Formula	Space group	Case	Method	Remark	Result
RhSi	#62	iodine trapped by the rhodium vacancy, I with 5 Rh and 5 Si neighbors, one Si leaving its site to form the antisite Si_Rh	r2SCAN+rVV10 on rescaled r2SCAN geometries	not checked against measurements; the lowest interstitial has a host atom off its site, which may take a high barrier to reach; the small cell strains the interstitial, raising its energy	binding energy of interstitial iodine to the vacancy excluding ZPE (positive for attraction) 2.82 eV; vacancy trap binding energy for the iodine interstitial (attraction positive, r2SCAN ZPVE included) 2.83 eV
TiSi2	Cmcm	I trapped at a vacancy of Si, the lowest of the inequivalent Si sites, I next to 4 Ti and 8 Si	r2SCAN	not checked against measurements; the lowest interstitial has a host atom off its site, which may take a high barrier to reach; the small cell strains the interstitial, raising its energy; includes the vacancy's move to another kind of site	binding energy of interstitial iodine to the vacancy excluding ZPE (positive for attraction) 5.19 eV; binding energy E$_b$ between the vacancy and the I interstitial (zero-point vibrations included, positive if binding is favourable) 5.19 eV
Ni$_2$Al$_3$	#164	iodine trapped by the nickel vacancy, I with 4 Ni and 5 Al neighbors, one Al leaving its site to form the antisite Al_Ni	RPBE on rescaled r2SCAN geometries	not checked against measurements; the lowest interstitial has a host atom off its site, which may take a high barrier to reach; in the undisturbed crystal it would dissolve less, bind to vacancies much more strongly and perhaps move faster	binding energy of interstitial iodine to the vacancy excluding ZPE (positive for attraction) 1.24 eV; vacancy trap binding energy for the iodine interstitial (attraction positive, r2SCAN ZPVE included) 1.24 eV